cadmium diarsenide (CdAs2) (space group I4_122) / PBEsol / theoretical band gap: 0.25 eV; vs experimental value: band gap 1.0 eV (298 K)